With r2SCAN meta-GGA, we obtain for a Ga atom (neighbours O at 1.84, 1.84, 1.89 and 2.08 Å; nearest metal Ga at 2.89 Å; 2.14 Å from the defect) at an O vacancy (charge +1; the missing O was bonded to 1 In, 1 Ga and 1 Zn; nearest metals In at 2.0 Å, Ga at 2.1 Å, Zn at 2.2 Å, Ga at 3.3 Å and Ga at 3.7 Å) in amorphous indium gallium zinc oxide with an atomic ratio of In:Ga:Zn = 1:4:1 (remark: not checked against measurements; a learned potential made the glass; this method's Ga and In couplings were 30 to 70% too small in two measured radicals; the isotropic part lacks core polarization; this form is never the stable one in HSE06) a ⁶⁹Ga isotropic HFC constant of 165 MHz, a gallium-69 principal hyperfine value of least magnitude of 152 MHz, a principal value of A(⁶⁹Ga) with the second-largest magnitude of 154 MHz and a principal value of A(⁶⁹Ga) with the largest magnitude of 188 MHz.

Calculations on a Ga atom (neighbours O at 1.83, 1.85 and 1.90 Å; nearest metal Ga at 3.12 Å; 1.83 Å from the defect) with the most spin in its sphere at an O vacancy (charge +1; the missing O was bonded to 1 Ga and 3 Zn; nearest metals Ga at 1.8 Å, Zn at 2.1 Å, Zn at 2.9 Å, Zn at 3.1 Å and Ga at 3.3 Å) in amorphous InGaZnO4 (cooled at 3 K/ps) with r2SCAN meta-GGA (remark: not checked against measurements; a learned potential made the glass; it may ionize in a larger cell; this method's Ga and In couplings were 30 to 70% too small in two measured radicals; the isotropic part lacks core polarization; this form is never the stable one in HSE06) yield a ⁶⁹Ga isotropic HFC constant of 2218 MHz, a gallium-69 principal hyperfine value of least magnitude of 2145 MHz, a principal value of A(⁶⁹Ga) with the second-largest magnitude of 2147 MHz and a principal value of A(⁶⁹Ga) with the largest magnitude of 2362 MHz.

With r2SCAN meta-GGA, we obtain for a Ga atom (neighbours O at 1.81, 1.85, 1.89 and 1.90 Å; nearest metal Ga at 2.91 Å; 4.27 Å from the defect) at an O vacancy (charge +1; the missing O was bonded to 3 Ga; nearest metals Ga at 1.8 Å, Ga at 1.9 Å, Ga at 2.6 Å, Ga at 3.1 Å and Ga at 3.5 Å) in Ga2O3 in the amorphous phase (remark: not checked against measurements; a learned potential made the glass; this method's Ga and In couplings were 30 to 70% too small in two measured radicals; the isotropic part lacks core polarization; this form is never the stable one in HSE06) a ⁶⁹Ga isotropic HFC constant of 116 MHz, a gallium-69 principal hyperfine value of least magnitude of 111 MHz, a principal value of A(⁶⁹Ga) with the second-largest magnitude of 112 MHz and a principal value of A(⁶⁹Ga) with the largest magnitude of 126 MHz.

Calculations on a Ga atom (neighbours O at 1.80, 1.85 and 1.89 Å; nearest metal Ga at 2.83 Å; 1.79 Å from the defect) with the most spin in its sphere at an O vacancy (charge +1; the missing O was bonded to 3 Ga; nearest metals Ga at 1.8 Å, Ga at 1.8 Å, Ga at 2.4 Å, Ga at 3.3 Å and Zn at 3.4 Å) in amorphous indium gallium zinc oxide with an atomic ratio of In:Ga:Zn = 1:2:1 with HSE06 on r2SCAN geometries (remark: not checked against measurements; a learned potential made the glass; this method's Ga and In couplings were 30 to 70% too small in two measured radicals; the isotropic part lacks core polarization; this form is never the stable one in HSE06) yield a ⁶⁹Ga isotropic HFC constant of 1215 MHz, a gallium-69 principal hyperfine value of least magnitude of 1153 MHz, a principal value of A(⁶⁹Ga) with the second-largest magnitude of 1155 MHz and a principal value of A(⁶⁹Ga) with the largest magnitude of 1338 MHz.

Calculations on a Ga atom (neighbours O at 1.83, 1.83, 1.86 and 1.93 Å; nearest metal In at 2.95 Å; 4.88 Å from the defect) at an O vacancy (charge +1; the missing O was bonded to 1 In, 1 Ga and 1 Zn; nearest metals In at 2.2 Å, Ga at 2.5 Å, Zn at 2.6 Å, Zn at 2.7 Å and In at 3.4 Å) in amorphous indium gallium zinc oxide with an atomic ratio of In:Ga:Zn = 3:2:1 with HSE06 on r2SCAN geometries (remark: not checked against measurements; a learned potential made the glass; it may ionize in a larger cell; this method's Ga and In couplings were 30 to 70% too small in two measured radicals; the isotropic part lacks core polarization; this form is never the stable one in HSE06) yield a ⁶⁹Ga isotropic HFC constant of 156 MHz, a gallium-69 principal hyperfine value of least magnitude of 153 MHz, a principal value of A(⁶⁹Ga) with the second-largest magnitude of 153 MHz and a principal value of A(⁶⁹Ga) with the largest magnitude of 162 MHz.

With HSE06 on r2SCAN geometries, we obtain for a Ga atom (neighbours O at 1.81, 1.85, 1.87 and 1.89 Å; nearest metal Ga at 3.10 Å; 4.29 Å from the defect) at an O vacancy (charge +1; the missing O was bonded to 4 Ga; nearest metals Ga at 1.9 Å, Ga at 2.1 Å, Ga at 2.4 Å, Ga at 2.4 Å and Ga at 3.2 Å) in a-In-Ga-O (cation ratio In:Ga = 1:5) (remark: not checked against measurements; a learned potential made the glass; this method's Ga and In couplings were 30 to 70% too small in two measured radicals; the isotropic part lacks core polarization; this form is never the stable one in HSE06) a ⁶⁹Ga isotropic HFC constant of 90.0 MHz, a gallium-69 principal hyperfine value of least magnitude of 87.0 MHz, a principal value of A(⁶⁹Ga) with the second-largest magnitude of 87.0 MHz and a principal value of A(⁶⁹Ga) with the largest magnitude of 97.0 MHz.

Calculations on a Ga atom (neighbours O at 1.82, 1.83, 1.84 and 2.10 Å; nearest metal Ga at 2.83 Å; 2.32 Å from the defect) at an O vacancy (charge +1; the missing O was bonded to 3 Ga; nearest metals Ga at 1.9 Å, Ga at 2.3 Å, Zn at 2.8 Å, Ga at 3.0 Å and Zn at 3.4 Å) in amorphous Ga-Zn oxide (Ga:Zn = 1:1) with r2SCAN meta-GGA (remark: not checked against measurements; a learned potential made the glass; this method's Ga and In couplings were 30 to 70% too small in two measured radicals; the isotropic part lacks core polarization; this form is never the stable one in HSE06) yield a ⁶⁹Ga isotropic HFC constant of 65.6 MHz, a gallium-69 principal hyperfine value of least magnitude of 61.4 MHz, a principal value of A(⁶⁹Ga) with the second-largest magnitude of 61.5 MHz and a principal value of A(⁶⁹Ga) with the largest magnitude of 73.9 MHz.

With HSE06 on r2SCAN geometries, we obtain for a Ga atom (neighbours O at 1.85, 1.87 and 1.90 Å; nearest metal Ga at 2.90 Å; 1.52 Å from the defect) with the most spin in its sphere at an O vacancy (charge +1; the missing O was bonded to 1 In and 2 Ga; nearest metals Ga at 1.5 Å, Ga at 1.9 Å, In at 2.4 Å, Ga at 3.5 Å and Ga at 3.5 Å) in a-In-Ga-O (cation ratio In:Ga = 1:2) (remark: not checked against measurements; a learned potential made the glass; this method's Ga and In couplings were 30 to 70% too small in two measured radicals; the isotropic part lacks core polarization; this form is never the stable one in HSE06) a ⁶⁹Ga isotropic HFC constant of 1383 MHz, a gallium-69 principal hyperfine value of least magnitude of 1325 MHz, a principal value of A(⁶⁹Ga) with the second-largest magnitude of 1326 MHz and a principal value of A(⁶⁹Ga) with the largest magnitude of 1499 MHz.

Calculations on the metal with the most spin at an O vacancy (charge +1) in a-Ga-Zn-O (cation ratio Ga:Zn = 5:1) with HSE06 on r2SCAN geometries (remark: not checked against measurements; a learned potential made the glass; this method's Ga and In couplings were 30 to 70% too small in two measured radicals; the isotropic part lacks core polarization; such forms are almost never the stable ones; some sites may ionize in a larger cell; some sites aren't minima in HSE06) yield an isotropic ⁶⁹Ga hyperfine coupling (mean over 29 sites where that is Ga) of 2396 MHz, an isotropic ⁶⁹Ga hyperfine coupling (lowest of 29 sites where that is Ga) of 684 MHz, an isotropic ⁶⁹Ga hyperfine coupling (highest of 29 sites where that is Ga) of 4409 MHz, a scatter (1σ) of the isotropic ⁶⁹Ga hyperfine coupling (over 29 sites where that is Ga) of 1015 MHz, an isotropic ⁶⁹Ga hyperfine coupling (mean over the 22 sites where it's bonded to 3 O) of 2515 MHz and an isotropic ⁶⁹Ga hyperfine coupling (mean over the 7 sites where it's bonded to 4 O) of 2023 MHz.

Calculations on a Ga atom (neighbours O at 1.84, 1.85, 1.88 and 1.94 Å; nearest metal Ga at 2.75 Å; 2.06 Å from the defect) at an O vacancy (charge +1; the missing O was bonded to 3 Ga; nearest metals Ga at 1.9 Å, Ga at 2.1 Å, Ga at 2.4 Å, Ga at 2.8 Å and Zn at 3.1 Å) in a-Ga-Zn-O (cation ratio Ga:Zn = 2:1) with HSE06 on r2SCAN geometries (remark: not checked against measurements; a learned potential made the glass; this method's Ga and In couplings were 30 to 70% too small in two measured radicals; the isotropic part lacks core polarization; this form is never the stable one in HSE06) yield a ⁶⁹Ga isotropic HFC constant of 138 MHz, a gallium-69 principal hyperfine value of least magnitude of 123 MHz, a principal value of A(⁶⁹Ga) with the second-largest magnitude of 126 MHz and a principal value of A(⁶⁹Ga) with the largest magnitude of 167 MHz.

With r2SCAN meta-GGA, we obtain for a Ga atom (neighbours O at 1.85, 1.86, 1.88 and 1.89 Å; nearest metal Ga at 2.95 Å; 5.09 Å from the defect) at an O vacancy holding one H (charge 0; as H on metal; the missing O was bonded to 1 Ga and 3 Zn; nearest metals Zn at 1.5 Å, Ga at 2.1 Å, Zn at 2.6 Å, Zn at 3.1 Å and Ga at 3.2 Å) in amorphous indium gallium zinc oxide with an atomic ratio of In:Ga:Zn = 1:3:6 (remark: not checked against measurements; a learned potential made the glass; this method's Ga and In couplings were 30 to 70% too small in two measured radicals; the isotropic part lacks core polarization; this form is never the stable one in HSE06) a ⁶⁹Ga isotropic HFC constant of 22.3 MHz, a gallium-69 principal hyperfine value of least magnitude of 21.2 MHz, a principal value of A(⁶⁹Ga) with the second-largest magnitude of 21.8 MHz and a principal value of A(⁶⁹Ga) with the largest magnitude of 24.0 MHz.

With LAK on r2SCAN geometries, we obtain for a Ga atom (neighbours O at 1.82, 1.83, 1.87 and 1.88 Å; nearest metal Ga at 2.91 Å; 4.63 Å from the defect) at an O vacancy (charge +1; the missing O was bonded to 3 Ga; nearest metals Ga at 1.9 Å, Ga at 1.9 Å, Ga at 2.1 Å, Ga at 3.5 Å and Ga at 3.6 Å) in amorphous indium gallium zinc oxide with an atomic ratio of In:Ga:Zn = 1:3:2 (remark: not checked against measurements; a learned potential made the glass; the isotropic part lacks core polarization; this form is never the stable one in HSE06) a ⁶⁹Ga isotropic HFC constant of 58.7 MHz, a gallium-69 principal hyperfine value of least magnitude of 56.6 MHz, a principal value of A(⁶⁹Ga) with the second-largest magnitude of 56.7 MHz and a principal value of A(⁶⁹Ga) with the largest magnitude of 62.7 MHz.

Calculations on a Ga atom (neighbours O at 1.82, 1.86 and 1.88 Å; nearest metal In at 3.25 Å; 2.13 Å from the defect) with the most spin in its sphere at an O vacancy (charge +1; the missing O was bonded to 1 In and 2 Ga; nearest metals Ga at 2.1 Å, Ga at 2.5 Å, In at 2.6 Å, In at 3.3 Å and Ga at 3.3 Å) in amorphous In-Ga oxide (In:Ga = 2:1) with LAK on r2SCAN geometries (remark: not checked against measurements; a learned potential made the glass; it may ionize in a larger cell; the isotropic part lacks core polarization; this form is never the stable one in HSE06) yield a ⁶⁹Ga isotropic HFC constant of 2418 MHz, a gallium-69 principal hyperfine value of least magnitude of 2352 MHz, a principal value of A(⁶⁹Ga) with the second-largest magnitude of 2353 MHz and a principal value of A(⁶⁹Ga) with the largest magnitude of 2549 MHz.

With r2SCAN meta-GGA, we obtain for a Ga atom (neighbours O at 1.83, 1.85, 1.85 and 1.88 Å; nearest metal Ga at 3.08 Å; 5.22 Å from the defect) at an O vacancy (charge +1; the missing O was bonded to 3 In; nearest metals In at 2.0 Å, In at 2.1 Å, In at 2.5 Å, Ga at 3.4 Å and In at 3.4 Å) in a-In-Ga-O (cation ratio In:Ga = 1:1) (remark: not checked against measurements; a learned potential made the glass; this method's Ga and In couplings were 30 to 70% too small in two measured radicals; the isotropic part lacks core polarization; this form is never the stable one in HSE06) a ⁶⁹Ga isotropic HFC constant of 29.9 MHz, a gallium-69 principal hyperfine value of least magnitude of 28.4 MHz, a principal value of A(⁶⁹Ga) with the second-largest magnitude of 28.6 MHz and a principal value of A(⁶⁹Ga) with the largest magnitude of 32.7 MHz.

Calculations on a Ga atom (neighbours O at 1.81, 1.83, 1.88 and 1.92 Å; nearest metal Zn at 3.16 Å; 4.95 Å from the defect) at an O vacancy (charge +1; the missing O was bonded to 1 Ga and 3 Zn; nearest metals Zn at 1.4 Å, Zn at 2.1 Å, Zn at 2.2 Å, Ga at 2.3 Å and Zn at 3.4 Å) in amorphous Ga-Zn oxide (Ga:Zn = 1:5) with LAK on r2SCAN geometries (remark: not checked against measurements; a learned potential made the glass; the isotropic part lacks core polarization; this form is never the stable one in HSE06) yield a ⁶⁹Ga isotropic HFC constant of 42.9 MHz, a gallium-69 principal hyperfine value of least magnitude of 40.3 MHz, a principal value of A(⁶⁹Ga) with the second-largest magnitude of 40.4 MHz and a principal value of A(⁶⁹Ga) with the largest magnitude of 47.9 MHz.

Calculations on a Ga atom (neighbours O at 1.88, 1.88 and 1.88 Å; nearest metal Ga at 3.01 Å; 2.19 Å from the defect) with the most spin in its sphere at an O vacancy (charge +1; the missing O was bonded to 2 Ga and 1 Zn; nearest metals Ga at 1.8 Å, Zn at 2.1 Å, Ga at 2.2 Å, Zn at 2.8 Å and Ga at 3.2 Å) in amorphous In-Ga-Zn oxide (In:Ga:Zn = 2:3:1) with r2SCAN meta-GGA (remark: not checked against measurements; a learned potential made the glass; it may ionize in a larger cell; this method's Ga and In couplings were 30 to 70% too small in two measured radicals; the isotropic part lacks core polarization; this form is never the stable one in HSE06) yield a ⁶⁹Ga isotropic HFC constant of 2655 MHz, a gallium-69 principal hyperfine value of least magnitude of 2595 MHz, a principal value of A(⁶⁹Ga) with the second-largest magnitude of 2597 MHz and a principal value of A(⁶⁹Ga) with the largest magnitude of 2772 MHz.